Compound & Symmetry & Case & Method & Remark & Result \\
\hline
zinc-blende gallium arsenide & - & interstitial Li neighboring Cu incorporated on the Ga sublattice, in its lowest form at each charge & DFT-r2SCAN & - & principal value of the isotropic elastic dipole tensor, P, for q = -1 and E$_F$ = E$_{VBM}$ (positive = expansive) 0.5 eV \\
zinc-blende AlAs & F-43m & interstitial Ti, in the lowest form on its migration path & DFT-r2SCAN & not checked against measurements & principal value of the isotropic elastic dipole tensor, P, for q = +1 and E$_F$ = E$_{VBM}$ (positive = expansive) 4.3 eV \\